Computed values

Q: What does PBEsol on r2SCAN geometries give for interstitial Cs in a-SiN:H with 20 at.% H (+1 charge state, Fermi level at the middle of the gap, averaged over supercells using the most stable site in each) (remark: not checked against measurements; the glass is a bond-switching model; the glass settled further in some cells; the guest binds to a flaw of the glass in some cells)?
A: The solution energy referenced to bulk Cs is -0.80 eV and the dissolution energy with respect to a free Cs atom is -1.57 eV.

Q: What does HSE06 hybrid DFT give for Sn on In's site next to a vacancy of Ga in InGaZnO4 (space group P2/m) (Ga and Zn ordered in rows, charge -1, spin 1/2, on the In site with 6 O at a mean 2.19 Å, about C1 symmetry, nucleus: Zn with 4 O at 1.94 to 2.00 Å, 1.97 Å from the atom with the most spin) (remark: the isotropic part lacks core polarization)?
A: The ⁶⁷Zn principal hyperfine coupling constant (smallest in magnitude) is -14.7 MHz, the ⁶⁷Zn principal hyperfine coupling constant (intermediate in magnitude) is -17.4 MHz and the ⁶⁷Zn HFC tensor eigenvalue of greatest magnitude is -21.5 MHz.

Q: What does HSE06 on r2SCAN geometries give for Si3Ge (P-4m2) with Sb on 6.25% of the Ge sites (7.5×10²⁰ cm⁻³) (ordered alloy, periodic array of neutral dopants, at the undoped r2SCAN lattice, no spin-orbit coupling) (remark: this method missed its lab check)?
A: The calculated shift in band-gap energy when the undoped host is given as many electrons, balanced by a uniform positive background charge is -0.038 eV.

Q: What does r2SCAN+rVV10 give for Sn(NMe2)4 adsorbed on α-cristobalite SiO2(101) with 2.4 OSiMe3 and 2.4 OH per nm² (coverage 0.61 × 10¹⁴ cm⁻², molecular state) (remark: not checked against measurements; one of several forms of this termination; at best metastable, as a reacted form is lower in r2SCAN+rVV10)?
A: The adsorption energy E_ads (negative = exothermic) is -0.85 eV.

Task: estimate the r2SCAN+rVV10//rev-vdW-DF2 result for the surface dissociation step CH₃CH(CH₃)NCHCNCH(CH₃)CH₃* + * → CH₃CH(CH₃)NCCHNC(CH₃)CH₃* + H* on Co/Si-terminated CoSi(100) (remark: not checked against measurements; the slab's lower magnetic state isn't used).
Answer: reaction energy for separately adsorbed reactants and products 0.51 eV

Task: estimate the PBEsol on r2SCAN geometries result for Mg_Ti substitutional defect in amorphous Ti₄₂Si₈N₅₀ (mean of the per-site values) (remark: not checked against measurements; a learned potential made the glass; some hops don't start from their lowest state; other atoms move most in some hops; some hops differ from the host atom's; only 2 sites gave a value; sites were chosen for an easy hop of the host's atom).
Answer: vacancy-assisted diffusion activation energy measured from the Ti self-diffusion value (difference of migration barriers, less the binding to the vacancy) -0.63 eV

Q: What does RPBE-D3//r2SCAN+rVV10 give for AlMe3 adsorbed on Si0.5Ge0.5(100), with OH on each dimer's Si and H on its Ge, on alternate sides of the row (coverage 0.82 per nm², reacted: split into AlC2H7O (with OH from the surface, unbound) and CH3 (on Si), 1 Al-C bond opened) (remark: not checked against measurements; one random arrangement of the alloy; counts from the monomer, though the vapour can be largely dimers; other products may be lower)?
A: The adsorption energy with surface reaction, referenced to the gas-phase molecule (exothermic negative) is -1.52 eV.

Q: What does PBE0-D3(BJ) on r2SCAN+rVV10 geometries give for the reaction Si-C + CH3OH → Si-OCH3 + H-C of one molecule with one Si-C bond in hydrogenated amorphous silicon carbonitride (SiCN:H) with 39% H (modelled as Si36N22C28H54) (at one 1.96 Å bond picked for a low transition state, with the attacked Si bonded to 1 N and 3 C, and the leaving C to 1 H and 3 Si at angles of 102°, 111° and 121° to the bond) (remark: not checked against measurements; the glass is a bond-switching model)?
A: The ΔE(free molecule + empty glass → pre-reaction complex) is -0.26 eV.

Q: What does r2SCAN ΔSCF on r2SCAN+rVV10 geometries give for an O atom (bonded to C and Hf) of intact adsorbed Hf(OMe)4 on Mo(110) (clean surface) (areal coverage of 0.89 per square nanometer) (remark: not checked against measurements; the hole is probably overscreened in this small cell)?
A: The core-level O 1s binding-energy shift (relative to O bonded to C and Hf in gaseous Hf(OMe)4, after adding the adsorbate-free surface's work function) is -0.71 eV and the final-state (screening) part of the O 1s shift (relative to O bonded to C and Hf in gaseous Hf(OMe)4, after adding the adsorbate-free surface's work function) is -1.94 eV.

Q: What does HSE06-D3(BJ)//r2SCAN+rVV10 give for the reaction O-H* + HfCl4 → O-HfCl3* + HCl at a full inhibitor layer of trimethoxy(phenyl)silane (bound by SiPh(OMe)3 + H* → SiC8H11O2* + CH4O; 2.5 per nm²) on amorphous HfO₂ film surface with an areal OH density of 6.7/nm² (1.19 nm² supercell) (remark: not checked against measurements; an unconfirmed saddle; one patch of a glass that a learned potential made; other bonds change too)?
A: The apparent activation energy relative to the separated reactants is 0.30 eV, the reaction barrier from the adsorbed state is 1.35 eV and the shift of the transition-state energy by the inhibitor, inhibited less uninhibited surface, each at its best site is 2.07 eV.

Task: estimate the CCSD(T)//ωB97X-D3(BJ) result for gaseous GaMeBr2 (name: dibromo(methyl)gallium) (remark: not checked against measurements).
Answer: adiabatic ionisation energy 9.93 eV, adiabatic electron affinity EA_ad 1.25 eV and VDE of the anion 2.42 eV

Q: What does r2SCAN+rVV10 give for a molybdenum adatom on silver (111) (unreacted on the surface) (remark: this method missed its lab check)?
A: The binding energy relative to the free atom (positive = bound) is 1.94 eV.

Q: What does DFT (PBEsol) give for a freestanding (111) thin film (t = 2.2 nm) of cubic Co (space group Fm3̄m, no. 225) (11 ML, T = 300 K, I ∥ [101̄]) (remark: not checked against measurements)?
A: The ballistic conductance per unit width G/W is 37.1 G₀/nm, the ballistic Landauer conductance per cross-sectional area G/A is 1.31 ×10¹⁵ S/m², the specific ballistic conductance (G/A) divided by its bulk value is 0.787, the ratio of electrical conductivity to that of the bulk for a common constant relaxation time is 0.778 and the G↑/(G↑ + G↓) in the ballistic limit (↑ = majority spin) is 40 %.

Task: estimate the r2SCAN-D4//ωB97X-D3(BJ) result for the gas-phase dissociative ionization e⁻ + TiCl4(OMe2) → TiCl4 + Me2O⁺ + 2 e⁻ (remark: not checked against measurements).
Answer: thermodynamic threshold energy at 0 K 9.85 eV

Task: estimate the PBEsol (partly with r2SCAN force constants) + T-matrix and Boltzmann transport result for the Mo_{Sn} defect in cassiterite (SnO₂) (q = +2, n_def = 1 × 10²⁰ cm⁻³, no scattering by free carriers) (remark: the same calculation in r2SCAN missed its lab check on dopants that give free carriers; the defect's scattering is probably a little low; the change in the bonds probably reaches beyond the atoms calculated).
Answer: average inverse relaxation time for phonon-defect scattering at 1.5 THz (force-constant change ΔK only) 3.0 ns⁻¹, average inverse relaxation time for phonon-defect scattering at 2 THz (force-constant change ΔK only) 75 ns⁻¹, average inverse relaxation time for phonon-defect scattering at 3 THz (force-constant change ΔK only) 74 ns⁻¹, average inverse relaxation time for phonon-defect scattering at 4 THz (force-constant change ΔK only) 67 ns⁻¹, average inverse relaxation time for phonon-defect scattering at 6 THz (force-constant change ΔK only) 78 ns⁻¹ and average inverse relaxation time for phonon-defect scattering at 8 THz (force-constant change ΔK only) 160 ns⁻¹

Task: estimate the HSE06 hybrid DFT result for the Ge_{N} defect in wurtzite GaN (space group P6₃mc, no. 186) (charge +2, spin 3/2, about C3v symmetry, nucleus: N with 4 Ga at 1.90 to 1.96 Å, 3.32 Å from the atom with the most spin, mean of 3 alike).
Answer: isotropic hyperfine parameter A_iso of ¹⁴N 3.08 MHz, axial part b of the ¹⁴N hyperfine interaction (A∥ = a_iso + 2b) 1.42 MHz, ¹⁴N nuclear quadrupole coupling constant 0.46 MHz, η_EFG 0.84, Voronoi spin population of the atom 0.075 electrons and s contribution to the site's PAW-sphere spin magnetisation 0.004 electrons

Q: What does DFT (PBEsol) give for one Ni adatom on pseudomorphic 2 ML Ni/Cu(100) (remark: the added element's arrangement is assumed)?
A: The d_min(adatom–Ni) at the lowest-energy adsorption site is 2.30 angstrom, the z_ad − z_top(clean) at the lowest-energy site is 1.43 angstrom, the Bader charge at the most stable site is 0.01 e and the size of the adatom's Hirshfeld spin moment at its lowest-energy binding site is 0.84 μ_B.

Task: estimate the rev-vdW-DF2 result for the surface reaction cyclo[CCHCHCHCHCH]* → cyclo[CCCHCHCHCH]* + H* over the Al-terminated (110) plane of Al₃Ti (remark: not checked against measurements).
Answer: reaction energy for separately adsorbed reactants and products 0.24 eV

Q: What does HSE06 on r2SCAN geometries give for an O atom (neighbours Zn at 2.01 Å (which has 4 O), Zn at 2.02 Å (4 O), In at 2.06 Å (4 O), Zn at 2.07 Å (4 O); 2.97 Å from the defect) at an O vacancy (charge +1; the missing O was bonded to 2 In and 2 Zn; nearest metals Zn at 2.0 Å, In at 2.3 Å, Zn at 2.5 Å, In at 2.9 Å and Zn at 3.3 Å) in amorphous In-Zn oxide (In:Zn = 1:5) (remark: a learned potential made the glass; it may ionize in a larger cell; this form is never the stable one in HSE06)?
A: The atomic s spin population ρ_s in the PAW sphere is 0.011 electrons and the α minus β p-electron population in the atom's PAW sphere is 0.064 electrons.

Q: What does LAK give for tetragonal BaRh₂Ge₂ (space group I4/mmm, no. 139) (geometry optimized at the r²SCAN level)?
A: The ρ₀λ product along a (constant mean free path approximation) is 36.6 ×10⁻¹⁶ Ω m², the ρ₀λ product along c (constant mean free path approximation) is 24.1 ×10⁻¹⁶ Ω m² and the constant-mean-free-path ρλ (harmonic mean over the three principal axes) is 31.2 ×10⁻¹⁶ Ω m².

Task: estimate the r2SCAN + transition-state theory with r2SCAN vibrations result for the V_{Sc} defect in orthorhombic ScSi (space group Cmcm, no. 63) (remark: this method missed its lab check on diffusion in compounds).
Answer: log10 of the defect diffusion coefficient along the b axis in cm²/s at 300 °C -25.5

Q: What does r2SCAN meta-GGA give for wurtzite AlN containing 33.3 at.% gadolinium relative to total cations ((0001) epitaxial film, -1% biaxial strain, alloy modeled by one Al₃₂Gd₁₆N₄₈ SQS) (remark: the same calculation in r2SCAN+rVV10 missed its lab check)?
A: The piezoelectric coupling coefficient k_t^2 is 7.3 %.

Task: estimate the DFT (PBEsol) result for a NaCl-type MgO–BeO superlattice with (111) orientation (cation planes per layer: 5/1, cell: stress-free, space group: C2/m, axes: pseudocubic a ≤ b ≤ c, T: 0 K, single domain, constant strain) (remark: not checked against measurements; r2SCAN+rVV10 misses the rise in permittivity seen in real (Be,Mg)O films).
Answer: ε_r (E ⊥ layers, between ±1 MV/cm) 9.28, P(1 MV/cm) − P(0) normal to the layers 0.73 μC/cm² and stored energy density ∫E dP from 0 to 1 MV/cm normal to the layers 0.37 J/cm³

Task: estimate the r2SCAN on HSE06 geometries result for the (V_{O}–B_{Si}) defect complex in sinoite (Si₂N₂O) (q = 0, S = 1/2, approximately C1 symmetry).
Answer: total spin population on the B atoms 0.02 electrons, total spin population on the N atoms 0.27 electrons, total spin population on the O atoms 0.03 electrons and total spin population on the Si atoms 0.68 electrons